Q: What does GGA-PBE give for Hf2IrGe (Pmmn)?
A: The density is 13.88 g/cm³, the cohesive energy is 6.79 eV/atom and the states at Fermi level is 0.57 per eV per atom.

Q: What does GGA-PBE give for Al<sub>2</sub>PrSi<sub>2</sub> (P-3m1, no. 164)?
A: The density is 3.89 g/cm³, the energy above competing phases is 11 meV/atom and the states at Fermi level is 0.36 per eV per atom.

Task: estimate the r2SCAN+rVV10 result for As<sub>4</sub>Ni<sub>3</sub>Th<sub>3</sub> (I-43d, no. 220).
Answer: density 10.14 g/cm³, energy above competing phases -52 meV/atom and cohesive energy 5.79 eV/atom

Q: What does r²SCAN give for CaSiSr (Pnma, no. 62)?
A: The density is 2.85 g/cm³, the energy above competing phases is -21 meV/atom and the cohesive energy is 3.40 eV/atom.